First-principles data

PBEsol ΔSCF on r2SCAN+rVV10 geometries predicts that a C atom (in C4H10Al; bonded to 3 H and C; 2.5 Å above the adsorbate-free surface's top heavy atom) of reacted AlEt3 (split into C4H10Al (on Ga and O) and C2H5 (on Ga)) on clean β-Ga2O3(010) surface (adsorbed at an areal density of 0.73/nm²) (remark: its lab check passed, but had no case like this; the surface is metastable, as it has a lower form; other products may be lower) has a BE(C 1s) relative to E_vac of the surface prior to adsorption (single-line experimental calibration) of 290.06 eV.
r2SCAN ΔSCF on HSE06 geometries gives an N atom (bonded to 4 Ga at 1.86 to 2.01 Å; 3.2 Å from the defect's centre; 6.0 Å into the GaN from the interface at the N face (000-1) of GaN) at an N vacancy (charge +3; 6.0 Å into the GaN from the interface at the N face (000-1) of GaN) in a stack of Si3N4 on the polar faces of GaN (remark: atoms' shifts narrowly missed their lab check; one small model of the interface; a final state kept from drawing electrons into an empty level) a N 1s core-level shift relative to the mean binding energy inside defect-free GaN of 1.14 eV.
binary-encounter-Bethe (BEB) theory on G0W0 levels//ωB97X-D3(BJ) gives gaseous W(vtms)(CO)4 (name: tetracarbonyl(vinyltrimethylsilane)tungsten) (remark: not checked against measurements) an electron-impact ionization rate constant (Maxwellian EEDF, T_e = 2 eV) of 1.7e-15 m³/s, an electron-impact ionization rate constant (Maxwellian EEDF, T_e = 3 eV) of 1e-14 m³/s, an electron-impact ionization rate constant (Maxwellian EEDF, T_e = 5 eV) of 5.5e-14 m³/s and an electron-impact ionization rate constant (Maxwellian EEDF, T_e = 10 eV) of 2.6e-13 m³/s.
PBEsol on r2SCAN geometries gives interstitial P in amorphous Ni50Ta50 (optimized from starting points in the largest free-volume pockets, avg. over sites) (remark: the same calculation in r2SCAN missed its lab check; a learned potential made the glass; single hops understate the barrier to diffusion) an E_m of the easiest single hop of 1.19 eV.
DFT (r2SCAN) gives an O atom (bonded to 1 Ga and 2 Zn; to 1 Ga and 3 Zn without the defect; 3.24 Å from the defect) at an O vacancy (charge +2; the missing O was bonded to 4 Zn; nearest metals Zn at 2.4 Å, Zn at 2.8 Å, Zn at 3.0 Å, Zn at 3.1 Å and Ga at 3.6 Å) in amorphous In-Ga-Zn oxide (In:Ga:Zn = 1:3:6) (remark: such values missed their lab check; a learned potential made the glass; includes a lasting rearrangement of the glass) a C_Q(¹⁷O) of 4.71 MHz and an EFG tensor asymmetry of 0.31.
DFT-LDA predicts that a bilayer of GaSe-type GaInSe2 (Se-Ga-In-Se from the bottom) on SnSe2 in AbC AbbA stacking (bottom-up stacking notation, uppercase anions, strained into a commensurate 1×1 cell) (remark: not checked against measurements) has an interlayer spacing d (between the facing atomic planes) of 2.844 angstrom, a potential step ΔV (upper minus lower vacuum) of -138.1 mV, a rigid-layer shear mode frequency of 18.3 cm⁻¹ and a rigid-layer LBM frequency of 26.4 cm⁻¹.
optB88-vdW//rev-vdW-DF2 predicts that CH3F* on Al-terminated D0₂₃ (tI16) ZrAl3(110) (remark: the same calculation in rev-vdW-DF2 missed its lab check) has an E_ads (negative if bound) of -0.33 eV and a formation energy relative to CH4(g), HF(g) and H2(g) of 0.75 eV.
LC-ωPBE-D3(BJ)/SMD//B3LYP-D4 with no outer waters gives the ligand-exchange equilibrium [Zr(OH)2(H2O)6]²⁺ + C3H6O3 ⇌ [Zr(C3H4O3)(H2O)6]²⁺ + 2 H2O in water (ligand, in any protonation state: L-lactate) (remark: not checked against measurements, and ωB97M-V/SMD's mean absolute error on binding constants is 9.3 log units) a log K at 25 °C of 7.0.
DFT (r2SCAN) predicts that a Ga atom (bonded to 6 O; 3.74 Å from the defect) at an O vacancy holding one H (charge -1; as H on metal; the missing O was bonded to 2 In, 1 Ga and 1 Zn; nearest metals Ga at 1.9 Å, Zn at 2.1 Å, In at 2.2 Å, In at 2.4 Å and In at 3.6 Å) in amorphous In-Ga-Zn oxide (In:Ga:Zn = 3:2:1) (remark: such values missed their lab check; a learned potential made the glass; it may ionize in a larger cell; metals trap two of the electrons, and in HSE06 such forms are almost never as stable as charge +1) has a C_Q(⁷¹Ga) of 14.6 MHz and an EFG tensor asymmetry of 0.78.
hybrid DFT (HSE06) gives a tungsten interstitial (W_i) in zinc-blende gallium arsenide (charge +1, spin 1/2, about C3v symmetry, nucleus: W with 4 Ga at 2.57 to 2.74 Å and 6 As at 2.78 to 2.89 Å, part of the defect and with the most spin) (remark: transition-metal guests' couplings missed their lab check; the orbital term is left out, and may be large; the isotropic part lacks core polarization; in a test radical the isotropic part was over 25% off the all-electron value) an anisotropic ¹⁸³W hyperfine coupling constant b (A∥ = a + 2b) of 16.8 MHz.
hybrid DFT (HSE06) gives Si on Hf's site next to interstitial Cu in monoclinic HfO2 (P21/c) (charge 0, spin 1/2, about C1 symmetry, nucleus: O with 1 Cu at 2.02 Å and 3 Hf at 2.13 to 2.22 Å, 2.02 Å from the atom with the most spin) a p contribution to the site's PAW-sphere spin magnetisation of 0.041 electrons.
LAK with a full core hole on r2SCAN geometries predicts that an O atom (of a hydroxyl; neighbours Zn at 2.08 Å (which has 4 O), In at 2.17 Å (6 O), Zn at 2.21 Å (6 O); H at 0.972 Å; 0.97 Å from the defect) at interstitial H (charge +1; as a hydroxyl; nearest metals Zn at 2.5 Å, In at 2.6 Å, Zn at 2.7 Å, Ga at 2.9 Å and Zn at 2.9 Å) in amorphous phase of In-Ga-Zn-O with 2:1:1 cation stoichiometry (1 eV smearing, energy calibration from the experimental ZnO peak position) (remark: such values missed their lab check; a learned potential made the glass; includes a lasting rearrangement of the glass) has an O K-edge onset energy (σ = 0.25 Mb) of 533.61 eV, an O K-edge absorption centroid position in the 528–548 eV window of 538.92 eV and an energy of the absorption maximum in the single-peaked O K-edge spectrum of 535.8 eV.
r2SCAN+rVV10 gives TiO2 in the rutile structure with Ti partially replaced by Y and V (1 and 1, respectively, in 16 formula units) (relaxed to zero stress, lowest-energy configuration sampled, SG P1) (remark: not checked against measurements; the rutile cell can't hold a distortion that may lower it) a calculated band gap E_g of 2.04 eV.
r2SCAN with semicore states predicts that an O atom (bonded to 3 In at 2.06 to 2.12 Å) (the higher in coupling of 2 such) in amorphous-phase In2O3 (non-defective cell, melt-quench realization 6) (remark: such values missed their lab check; a learned potential made the glass) has a C_Q(¹⁷O) of 5.85 MHz.
LAK on r2SCAN geometries gives an O atom (bonded to 3 In; 3.98 Å from the defect) at interstitial H (charge +1; as a hydroxyl; nearest metals Ga at 2.4 Å, In at 2.6 Å, In at 2.6 Å, In at 2.7 Å and In at 2.9 Å) in amorphous In-Ga-O with In:Ga = 1:1 (remark: such values missed their lab check; a learned potential made the glass) a C_Q(¹⁷O) of 5.54 MHz.
HSE06+D3(BJ)//r2SCAN+rVV10 gives a single Ru adatom on bare InP(110) (including any reaction with the surface) (remark: the same calculation in r2SCAN+rVV10 missed its lab check; it reacts with the surface, and a lower structure may well be missing) an energy released on adsorbing a free atom from vacuum (positive if exothermic) of 4.35 eV.